formula & space group & functional & long-wavelength refractive index & optical dielectric constant & optical constant n at 589 nm & birefringence Δn at long wavelengths & birefringence Δn at 589 nm & Abbe value \\
\hline
KNaMg2Cl6 & C2/c & r2SCAN+rVV10 shifted to the HSE06 gap & 1.56 & 2.43 & 1.58 & 0.007 & 0.008 & 50 \\